Calculated properties

| formula | symmetry | theory | remark | formation energy [eV/atom] |
|---|---|---|---|---|
| BaAu2SiS3Se | P1 | SCAN | doubtful: it includes the strain energy of another functional's geometry | -0.97 |